Calculated properties

* K2TlCl3 (Immm), +1% biaxial strain in the (100) plane: HSE06 maximum distance from Tl to its first-shell neighbors 3.256 Å, out-of-plane strain ε⊥ for the (100) orientation -0.843 %
* Ag3BiO6Tl2 (C2/m, No. 12), (100) plane strained biaxially by +1.6%: HSE06 maximum distance from Tl to its first-shell neighbors 2.308 Å, out-of-plane strain ε⊥ for the (100) orientation -2.118 %